Calculated properties

We ran PBE+D3(BJ) on hexagonal Mo2SSe3 [#187] and found that its a is 3.244 angstrom, its unit-cell parameter c is 25.13 angstrom, its ρ is 6.682 g/cm^3, its average nearest-neighbor distance is 2.486 angstrom, its minimum distance from Se to its nearest neighbors is 2.521 angstrom and its distance from Se to its farthest first-shell neighbor is 2.529 angstrom.
When trigonal Al2InP3 [#156] is calculated with HSE06@PBE, the calculated energy band gap is 1.99 eV.
When a nanosheet of VTe2 (using the MoTe2 cell parameters) is calculated with revPBE, the maximum local spin moment is 0.948 Bohr magnetons.
When rhombohedral CdK2Se2O6 [#166] (-0.5% (0001) biaxial strain) is calculated with PBE, the lowest zone-center optical phonon frequency (negative if imaginary) is -50.45 cm⁻¹, the average high-frequency dielectric constant is 3.154, the orientationally averaged refractive index in the long-wavelength limit is 1.776 and the ne − no is -0.213.